gaseous CoCl2, name: cobalt dichloride | ωB97X-D3(BJ) | zero-point energy 0.063 eV
first intermediate (IM1) in the aqueous reaction of the H2PO4⁻ ion with SiF3-NHSiH3 (silicon nitride cluster model, Si-N cleavage), 3 further explicit waters, etchant at 1 mol/L, associative path; at this point: adduct | ωB97M-V/SMD//B3LYP-D4 | Si-N Wiberg bond order (bond to the leaving group) 0.79 | intrinsic atomic orbital charge on the central Si 1.95 e | intrinsic atomic orbital charge on the leaving N -1.19 e | Si-O Wiberg bond order (new bond) 0.61
nickel monoaluminide in Pm-3m, sodium at the aluminum position, rich limits set by the pure elements or spontaneous vacancies, ignoring other compounds | RPBE on r²SCAN geometries (remark: not checked against measurements) | solution energy (Ni-rich, Na from bulk Na) 1.63 eV | solution energy (Al-rich, Na from bulk Na) 2.67 eV
Zn4SeS3 in P-43m, arsenic at the selenium position, an ordered alloy, with the pure elements as reservoirs | hybrid DFT (HSE06) (remark: not checked against measurements) | formation energy with Fermi level in mid gap 2.07 eV | most stable charge with Fermi level in mid gap -1 e | formation energy with Fermi level at valence band top (charge +1) 2.15 eV | formation energy with Fermi level at valence band top (charge 0) 2.65 eV | formation energy with Fermi level at valence band top (charge -1) 3.58 eV
amorphous Al2O3 with 7.2 OH per nm², reaction MoCl5 → MoCl4* + Cl* at a full inhibitor layer of butanoic acid (bound by nPrCOOH + OH* → C4H7O2* + H2O; 4.5 per nm²), 1.11 nm² cell, gas at 10 Pa | transition-state theory on optB88-vdW//r²SCAN+rVV10 (remark: not checked against measurements; from a constrained structure, not a true saddle; one patch of a glass that a learned potential made; the final products' energy is unknown; the slab has a lower form; with estimated vibrations) | log10 of the net rate per site in s⁻¹, ignoring competing reactions (250 °C) -27.3 | log10 of the net rate per site in s⁻¹, ignoring competing reactions (400 °C) -21.7 | log10 of the net rate per site in s⁻¹, ignoring competing reactions (550 °C) -18.2
amorphous InGaZnO_x (In/Ga/Zn molar ratio 3/1/2), In atom (bonded to 5 O; 3.76 Å from the defect) at interstitial H (charge +1; as a hydroxyl; nearest metals In at 2.6 Å, In at 2.6 Å, In at 2.7 Å, In at 3.1 Å and In at 3.3 Å) | DFT (r2SCAN) (remark: such values missed their lab check, which had only other elements; a learned potential made the glass; the sign means little, as η is near 1) | quadrupole coupling C_Q of ¹¹⁵In 115 MHz | field-gradient asymmetry η 1
AlCl3 adsorbed on bare TiN(100), coverage 0.86 per nm², intact | rev-vdW-DF2 | shortest bond from adsorbate Al to surface N 1.87 Å
Rh(C2H4)2(ads) → Rh(C2H4)(ads) + C2H4(ads) on Rh(211) | optB88-vdW//rev-vdW-DF2 (remark: the same calculation in rev-vdW-DF2 missed its lab check; a pose with a barely broken bond is lower; the barrier may be too low, as DFT didn't follow the whole path; an earlier saddle may be higher) | activation barrier from the adsorbed reactant 0.49 eV
OSG (SiCOH) with two methyl groups per three Si atoms (modeled as Si27C18O45H54), reaction Si-O + H2O → Si-OH + H-O of one molecule with one Si-O bond, at one 1.63 Å bond picked as typical, with the attacked Si bonded to 3 O and 1 C, and the leaving O to 2 Si at an angle of 145° to the bond, at the transition state | r²SCAN+rVV10 (remark: the glass is a bond-switching model) | imaginary wavenumber with the rest of the glass held still 474 cm-1 | distance from the attacked Si to the leaving O 2.00 Å | distance from the attacked Si to the molecule's O 1.85 Å | distance from the molecule's O to the transferred H 1.12 Å | distance from the leaving O to the transferred H 1.29 Å
bond scission of adsorbed O3 that gives O2* and O* on iridium (211) | harmonic transition-state theory on r²SCAN+rVV10//rev-vdW-DF2 (remark: the same calculation in rev-vdW-DF2 missed its lab check on barriers; it probably has a faster way to split; no saddle, as the path falls straight to the products) | log10 of the backward rate constant in s⁻¹ (300 °C, per site at unit coverages) -13.5 | log10 of the reaction probability per collision from the gas (300 °C) 0.0
lanthanum ditelluride in Pma2, r2SCAN structure, axes b < a < c | LAK + Boltzmann transport with a constant mean free path (remark: the same calculation in r2SCAN missed its lab check; without dispersion, so weakly bound layers or chains may lie too far apart; its Fermi surface is small, so slight doping could change this greatly; so anisotropic that a polycrystal's value can lie far from the mean) | apparent carrier density from the size of the mean Hall coefficient at 295 K 0.0118 ×10²² cm⁻³ | Hall mobility at 295 K per nm of mean free path 8.20 cm²/(V s)
SiO2(101) (α-cristobalite, single SiOH: 4.9 nm⁻²), Hf atom (in Br2HHfS; bonded to S and 2 Br, and to 2 O of the surface) of the adsorbed product of the step O-HfBr3* + H2S → O-HfBr2(SH)* + HBr (earlier: HfBr4 binds at O-H and loses Br as HBr), coverage 0.61 per nm² | HSE06 ΔSCF on r²SCAN+rVV10 geometries (remark: its lab check passed, but had no case like this; its calibration, in a metal, may not carry over; the product may have lower forms; less sure for a transition metal in a compound) | core-level Hf 4f7/2 binding energy (from the vacuum level of the adsorbate-free surface, calibrated to one measured line) 22.89 eV
LuNiGa in Pnma, r2SCAN structure, axes b < a < c | hybrid DFT (HSE06) | product ρλ of resistivity and mean free path (constant mean free path, along a) 13.7 ×10⁻¹⁶ Ω m² | product ρλ of resistivity and mean free path (constant mean free path, along b) 11.7 ×10⁻¹⁶ Ω m² | product ρλ of resistivity and mean free path (constant mean free path, along c) 25.1 ×10⁻¹⁶ Ω m² | product ρλ of resistivity and mean free path (constant mean free path, from the conductivity's mean over directions) 15.1 ×10⁻¹⁶ Ω m²
BBB* → B2* + B* on the Si-terminated CoSi2(111) surface | harmonic transition-state theory on optB88-vdW//rev-vdW-DF2 (remark: the same calculation in rev-vdW-DF2 missed its lab check on barriers; the saddle has no imaginary mode on a rigid slab; the surface itself rearranges; a lower path, on which other bonds change too, may exist) | log10 of the backward rate constant in s⁻¹ (300 °C, per site at unit coverages) 4.6
a-InGaZnO4 obtained at a quenching rate of 270 K ps⁻¹, O atom (bonded to 1 In, 2 Ga and 1 Zn; 3.15 Å from the defect) at interstitial H (charge -1; as H on metal; nearest metals Ga at 1.6 Å, Zn at 2.5 Å, Zn at 2.8 Å, Ga at 3.1 Å and Ga at 3.2 Å) | HSE06 on r²SCAN geometries (remark: such values missed their lab check; a learned potential made the glass; usually not the lowest form at this charge; the sign means little, as η is near 1) | quadrupole coupling C_Q of ¹⁷O -1.06 MHz
non-crystalline In-Zn oxide of metal composition In:Zn = 1:2, metal with a share of the trapped electrons at interstitial H (charge -1; with two electrons trapped on metals) | LAK ΔSCF on r²SCAN geometries (remark: not checked against measurements; a learned potential made the glass; most sites may ionize in a larger cell; some sites include a lasting rearrangement of the glass; most sites are probably less stable than at charge +1) | scatter (1σ) of the core-level In 3d binding-energy shift (over 9 sites where that is In) 0.28 eV
cyclo[CH(SiH3)CHCHCHCH]/CsCl-type RuSi(110) (Ru/Si termination) | rev-vdW-DF2 | longest C-C bond length within the adsorbate 1.53 Å
two-atom system of uncharged Rb and Sb in free space, lowest electronic state found, relative to the separate atoms | scalar-relativistic PBE0 (remark: not checked against measurements) | interaction energy (1.3 Å apart) 75.17 eV | interaction energy (1.4 Å apart) 52.20 eV | interaction energy (1.5 Å apart) 36.25 eV | interaction energy (1.6 Å apart) 25.19 eV | interaction energy (1.8 Å apart) 12.22 eV | interaction energy (2 Å apart) 5.985 eV
sodium- and indium-codoped wurtzite ZnO, with 8.33% and 8.33% of cation sites occupied, respectively, stress-free, one quasi-random Zn40Na4In4O48 cell | r²SCAN+rVV10 | mean Born effective charge of O (perpendicular to c) -2.07 e | mean Born effective charge of O (along c) -2.10 e
sp²-bonded amorphous phase of BN, one HCl molecule | r²SCAN on r²SCAN+rVV10 geometries (remark: not checked against measurements; the glass is a bond-switching model; for the intact gas, which may also react with the glass) | solution energy at the lowest site (from the free gas, negative if bound, median over 5 cells) -0.08 eV
amorphous In-Zn oxide (In:Zn = 1:3), Zn atom (bonded to 4 O at 1.91 to 2.05 Å), defect-free, quenched sample 1 | r²SCAN with semicore states (remark: such values missed their lab check; a learned potential made the glass) | quadrupole coupling C_Q of ⁶⁷Zn 21.8 MHz
stack of two WSSe monolayers with opposing dipoles (Se-W-S/S-W-Se) in the AbA BcB arrangement, sites lettered from the bottom, anions in capitals, doped by two symmetric gates, carriers at 300 K, atoms held fixed | DFT (LDA) (remark: not checked against measurements; rough if the carriers fill a light pocket) | Fermi level minus the valence band maximum with 3×10¹³ holes per cm² -99 meV | Fermi level minus the valence band maximum with 1×10¹³ holes per cm² -23 meV | Fermi level minus the valence band maximum with 0.3×10¹³ holes per cm² 20 meV | Fermi level minus the conduction band minimum with 0.3×10¹³ electrons per cm² -74 meV | Fermi level minus the conduction band minimum with 1×10¹³ electrons per cm² -41 meV | Fermi level minus the conduction band minimum with 3×10¹³ electrons per cm² -6 meV
gaseous Ni(CH3N(CH2)CH2CH(CH3)O)(dmap), dmap: 1-dimethylamino-2-propoxide | ωB97M-V//ωB97X-V (remark: spin-contaminated) | ground-state spin multiplicity 2
loss of I⁻ from gaseous PtI⁻ leaving a neutral Pt atom | ωB97M-V//ωB97X-D3(BJ) (remark: not checked against measurements; includes a large, rough spin-orbit shift; a ground state's spin is unsure) | dissociation energy at 0 K 1.65 eV